Simulation summary

According to r2SCAN, the (010) facet of ZnBa₂AsSb (space group P2₁/m, #11) (11.5 Å film) has a theoretical bandgap energy of 1.0 eV.
At the HSEsol level, NiFeCaAs₂ (space group I-4m2, #119) (remark: not the ground state) shows a theoretical bandgap energy of 0.0 eV.